Calculations on tetragonal BiSi2TaO8 (space group #119) with MACE-MPA-0 (machine-learned potential) yield a minimum optical phonon frequency ω_min at the Γ point (imaginary modes negative) of 113.2 1/cm. Calculations on N substituting for O (site 3 of 6) in CuZnO2 (space group P3m1) (1 in 18) with GGA-PBEsol yield a mean density of states in a window of roughly ±0.4 eV centred on EF of 0.739 states/eV per atom. Calculations on Hf2Zr2CN3 (space group R-3m) with r²SCAN yield a mean density of states in a window of roughly ±0.4 eV centred on EF of 0.272 states/eV per atom. With LDA, we obtain for the (10-10) face of trigonal MnZnTe2 (space group #164) (10.7 Å slab) a mean density of states in a window of roughly ±0.2 eV centred on EF of 0.440 states/eV per atom, an electron spin polarization in an energy window around EF of -4.62 % and a largest local magnetic moment (spin contribution) of 4.347 μB. Calculations on the (110) face of cubic aluminum phosphide (15.5 Å slab) with GGA-PBEsol yield a mean nearest-neighbor separation of 2.350 Å, a height difference between the highest and lowest nuclei in the film of 13.92 Å and a min. internuclear distance of 2.321 Å. With PBE+D3(BJ), we obtain for a 2D sheet of monoclinic HfTaPtSe6 (space group #8) (layer count 1) (remark: doubtful) a mean density of states in a window of roughly ±0.2 eV centred on EF of 0.426 states/eV per atom. Calculations on C_N (next to 1 Nb and 3 Ti) in trigonal NbTiN2 (space group #156) (C doping level: 25%) with WC yield a mean density of states in a window of roughly ±0.4 eV centred on EF of 0.657 states/eV per atom. Calculations on the (10-10) surface of Sn3SSe2 (space group P-3m1) (14.4 Å film) with HSE06 (remark: doubtful: the step to a band edge, which was taken from another method's bands, may not hold here) yield an E_vac − E_VBM of 4.64 eV.